DFT results

According to r2SCAN, FeCo₁₅Ni₄ (space group P4/mmm) (under an applied pressure of 7.5 GPa) has a volume of 10 Å³/atom. According to PBEsol, Bi₆O₈S (space group R3̄) (under an applied pressure of 2.5 GPa) has a volume of 16 Å³/atom. According to LDA, BaCa₃O₄ (space group Cmmm) (under an applied pressure of 6 GPa) has a volume of 14 Å³/atom. According to r2SCAN, Cr6SnPb (space group Pm-3) has a volume of 14 Å³/atom.